Computed values

## AlAsSSi in P3m1, 2D sheet, 3L
r2SCAN+D3(BJ) results
harmonic average of the effective mass of holes over crystal directions: 0.185 m_0

## Cd2HgSe2Te in P3m1, (11-20)-oriented surface, 4.4-Å-thick slab
DFT-PBEsol results
ionization energy: 5.44 eV

## MgGa5 in R32, Ca substituting for Mg, 12.5% Ca
DFT-PBEsol results
a: 5.146 Å
c-axis length: 14.28 Å
average distance from the impurity site to the 12 nearest atoms: 3.096 Å
lattice volume change on a per-atom basis: 0.999 %

## D019 Ti3Sn in P63/mmc
DFT (LDA) results
electronic density of states near the Fermi level (within about 0.4 eV): 1.278 states/eV per atom

## intermetallic TaWMo2 in Immm
LDA (VWN) results
electronic density of states near the Fermi level (within about 0.2 eV): 0.430 states/eV per atom
average Fermi velocity: 7.571 10⁵ m/s

## cesium lead palladium chloride (Cs2PbPdCl6) in Fm-3m, copper-on-palladium substitution, 1-in-4 replacement
DFT-r2SCAN results
a: 10.65 Å
average distance from the impurity site to the 6 nearest atoms: 2.493 Å
lattice volume change on a per-atom basis: 1.370 %

## titanium nickel silicide (Ti3Ni2Si3) in Cmcm, neutral nickel monovacancy, 48-atom cell, chemical potentials of the pure elements
r2SCAN+rVV10 results
defect formation enthalpy ΔH_f: 1.87 eV

## Cd5ZnS3Se3 in R3, neutral Se vacancy (site 1 of 3), 24-atom cell
DD-PBE0 results
calculated width of the largest electronic gap close to E_F: 2.072 eV
calculated energy of the lowest unoccupied state relative to the highest occupied state: 2.072 eV